First-principles data

## In5AlN6 [Cm], +1.5% uniaxial strain along [100]
DFT (LDA) results
strain energy: 1.615 meV per atom
longitudinal stress in uniaxial tension (+) or compression (−): 2.418 GPa

## TlInS₂-III [P6₃/mmc], +1% biaxial strain in the (11-20) plane
MACE-MPA-0 (machine-learned potential) results
strain energy: 1.140 meV per atom
mean biaxial stress (tension positive): 0.729 GPa

## rhombohedral Mo₂S₃Se [R3m], -3% biaxial strain in the (0001) plane, other dimensions held
GFN1-xTB (tight binding) results
remark: doubtful: it relaxed to a cell whose proportions differ from the given one's by over 8%
strain energy: 19.85 meV per atom
mean biaxial stress (tension positive): -6.173 GPa

## monoclinic Ag₂Cu₃NiSn₂ [Pm], +3% biaxial strain in the (100) plane
PET-OMat-S (machine-learned potential) results
strain energy: 6.982 meV per atom
mean biaxial stress (tension positive): 2.255 GPa

## monoclinic Hf₂ZrTiO₈ [Cm], -3% biaxial strain in the (010) plane, other dimensions held
SevenNet-0 (machine-learned potential) results
strain energy: 33.05 meV per atom
mean biaxial stress (tension positive): -13.65 GPa

## SrSi2 [P4132], -4.5% biaxial strain in the (111) plane
DFT (r2SCAN) results
strain energy: 48.54 meV per atom
mean biaxial stress (tension positive): -7.863 GPa

## hexagonal GaP, +1.5% biaxial strain in the (11-20) plane
PET-MAD-S 1.6 (machine-learned potential) results
strain energy: 4.948 meV per atom
mean biaxial stress (tension positive): 2.558 GPa

## tetragonal SrTiO3 [I4/mcm], +1% uniaxial strain along [001]
DFT (LDA) results
strain energy: 1.052 meV per atom
longitudinal stress in uniaxial tension (+) or compression (−): 2.875 GPa